Calculated properties

We ran EAM (force field) on Ag5Cu3 (P4/mmm) and found that its bulk modulus is 113 GPa.
We ran MACE-MPA-0 (machine-learned potential) on Ga2RuIr (Fm-3m) and found that its bulk modulus is 227 GPa.
When Rb2NaMnH6 (P-3m1) is calculated with SevenNet-0 (machine-learned potential), the bulk modulus is 10 GPa.
When Zr2AlC MAX phase (P63/mmc) is calculated with DFT (r2SCAN), the bulk modulus is 131 GPa.